{"formula": "TaMo3Se8", "case": "neutral Se vacancy defect (site 4 of 4) in a sheet, 36-atom cell, from the pure elements", "xc": "DFT-r2SCAN", "ΔEf [eV]": 2.86}
{"formula": "rhombohedral ordered Mg0.4Zn0.6O", "sg": "R-3m, no. 166", "case": "Ag-for-Mg substitution, 1 in 8", "xc": "DFT-PBE", "net μ_spin per cell [μB]": 1, "maximum atom-resolved spin moment [μB]": 0.347}
{"formula": "monoclinic BiSb3Te6", "sg": "Pm, no. 6", "xc": "PET-OMat-S+D3(BJ) (machine-learned potential)", "ΔHf [eV/atom]": -0.15}
{"formula": "MgIn2S4", "sg": "I41/amd", "case": "Na substituting for Mg, 1 in 4", "xc": "DFT-PBE", "remark": "doubtful: the moment doesn't fit the electron count, so bands are partly filled on this k-mesh", "net μ_spin per cell [μB]": 0.732, "maximum atom-resolved spin moment [μB]": 0.061}
{"formula": "monoclinic dicopper tin trisulfide", "sg": "Cc, no. 9", "xc": "DFT (LDA)", "remark": "doubtful: the k-points may have missed a band edge, or a crossing of bands", "calculated energy separation between the highest filled and lowest empty states [eV]": 0.072}
{"formula": "trigonal HfTiVN3", "sg": "P3m1, no. 156", "case": "neutral antisite Ti on the Hf sublattice, 24-atom cell", "xc": "WC", "density of states within about 0.4 eV of the Fermi energy [states/eV per atom]": 0.469}
{"formula": "orthorhombic WCoB (001) surface", "sg": "Pnma, no. 62", "case": "6.6 Å film", "xc": "DFT-PBEsol", "WF [eV]": 4.34}
{"formula": "γ-CuTi-type ZrAg (100) surface", "case": "5.2 Å film", "xc": "DFT (LDA)", "density of states within about 0.2 eV of the Fermi energy [states/eV per atom]": 0.929}
{"formula": "ZnTe", "sg": "F-43m", "case": "(110) surface, 8.7 Å film", "xc": "DFT-PBEsol", "remark": "doubtful: it includes the strain energy of another functional's geometry", "γ_surf [J/m2]": 0.33, "measured": "surface energy 0.56 J/m² ((110) face, fracture energy, fracture experiments)"}
{"formula": "rhombohedral SnSi6Ge7", "sg": "R3, no. 146", "xc": "HSE06@PBE", "remark": "doubtful: the k-points may have missed a band edge, or a crossing of bands", "calculated widest gap in the density of states around EF [eV]": 1.130, "calculated energy separation between the highest filled and lowest empty states [eV]": 1.130}
{"formula": "trigonal K2Hg7", "sg": "P-3m1, no. 164", "xc": "optB86b-vdW", "density of states within about 0.4 eV of the Fermi energy [states/eV per atom]": 0.353}
{"formula": "monoclinic Mg6Zn2Te7I", "sg": "Cm, no. 8", "case": "close pair", "xc": "DFT-PBEsol", "calculated widest gap in the density of states around EF [eV]": 0.986, "calculated energy separation between the highest filled and lowest empty states [eV]": 0.806}
{"formula": "cubic ordered InSb0.25P0.75", "sg": "P-43m, no. 215", "case": "neutral In vacancy defect, 32-atom cell", "xc": "DFT-PBEsol", "remark": "doubtful", "net μ_spin per cell [μB]": 0.464, "maximum atom-resolved spin moment [μB]": 0.031}
{"formula": "monoclinic TiGeSi", "sg": "C2/c, no. 15", "xc": "DFT-r2SCAN", "density of states within about 0.2 eV of the Fermi energy [states/eV per atom]": 0.336}
{"formula": "tetragonal ordered Ta0.5Nb0.5Ru (110) surface", "sg": "P4/mmm, no. 123", "case": "6.5 Å film", "xc": "MACE-MPA-0 (machine-learned potential)", "γ_surf [J/m2]": 2.18}
{"formula": "NiRu", "sg": "P4/mmm", "xc": "AM05", "remark": "doubtful: it includes the strain energy of another functional's geometry", "ΔHf [eV/atom]": 0.20}
{"formula": "tetragonal Si2CGe", "sg": "P-4m2, no. 115", "case": "neutral antisite Si on the Ge sublattice, under -1% of biaxial strain in the (001) plane (on the ordered crystal's own axes), 32-atom cell, from the pure elements", "xc": "DFT-PBEsol", "remark": "doubtful: it includes the strain energy of another functional's geometry", "ΔEf [eV]": -0.23}
{"formula": "trigonal Mg2CdZn3O6", "sg": "P3m1, no. 156", "xc": "MACE-MPA-0 (machine-learned potential)", "G_Hill [GPa]": 64.76, "Young's modulus E in the Hill approximation [GPa]": 170.8, "elastic constant C11 [GPa]": 255.3, "elastic constant C12 [GPa]": 111.9, "elastic constant C13 [GPa]": 100.5, "elastic constant C33 [GPa]": 280.5}
{"formula": "trigonal Ba2SrSi6N2O12", "sg": "P3, no. 143", "xc": "DFT-PBEsol", "CBM effective mass [m₀]": 0.47}
{"formula": "hexagonal W3HfS8", "sg": "P-6m2, no. 187", "case": "Sb-for-W substitution (site 2 of 2), 1 in 9", "xc": "PBE+D3(BJ)", "a-axis lattice constant [Å]": 3.291, "cell parameter along the c axis [Å]": 24.04, "average bond length at the dopant site (6 nearest neighbors) [Å]": 2.623, "ΔV/V (per-atom volumes) [%]": 2.936}
{"formula": "tetragonal yttrium nickel borocarbide (100) surface", "sg": "I4/mmm, no. 139", "case": "7.0 Å film", "xc": "DFT-PBE", "density of states within about 0.2 eV of the Fermi energy [states/eV per atom]": 0.481}
{"formula": "ScOs2", "sg": "P63/mmc", "xc": "r2SCAN+SOC", "density of states within about 0.4 eV of the Fermi energy [states/eV per atom]": 0.826}
{"formula": "orthorhombic ordered Sb2S1.5Se1.5", "sg": "Pmn21, no. 31", "xc": "GLLB-SC", "harmonic mean of the directional hole effective masses [m₀]": 0.941}
{"formula": "monoclinic Ga3AlP2As2 (010) surface", "sg": "Cm, no. 8", "case": "5.9 Å film", "xc": "DFT-PBEsol", "average nearest-neighbour interatomic distance [Å]": 2.369, "distance between the top and bottom atomic planes of the slab [Å]": 4.519, "shortest nearest-neighbor distance [Å]": 2.323}